Compound	Symmetry	Case	Method	Remark	Largest atomic spin magnetic moment [μB]
Co3AuN	Pm-3m	-	HISS	-	1.774
LiTe<sub>2</sub>Ti	P-3m1, No. 164	(10-10) surface plane, 10.1 Å thin film	HSE06	-	1.134
AgFeO<sub>8</sub>S<sub>2</sub>	C2/m, No. 12	-	r2SCAN	not the ground state	4.078
AsGa<sub>3</sub>NP	P3m1, No. 156	neutral V<sub>As</sub> (site 1 of 2), 36-atom simulation cell	LDA	-	0.299
NbNiO<sub>4</sub>	I4<sub>1</sub>md, No. 109	(110) surface plane, 9.3 Å thin film	HISS	-	1.034
CaMg<sub>2</sub>MnSe<sub>4</sub>	Fmmm, No. 69	-	LDA	-	4.605
CoCr2Se4	C2/m	(110) surface, 6.8 Å film	HISS	-	3.300
CrCu<sub>8</sub>	I4/mmm, No. 139	(100) surface plane, 7.6 Å thin film	PBEsol	doubtful: the result may have an error that comes from the set-up or the analysis	3.109